Calculated properties

When Zr substituting for Hf at the (1̄11) twin boundary in monoclinic HfO₂ (substituting for Hf 1.8 Å from the boundary plane, charge 0, one solute atom per 1.32 nm²) is calculated with r²SCAN (remark: not checked against measurements), the energy change on moving the solute from a substitutional site in bulk HfO₂ to the segregation site is -0.04 eV.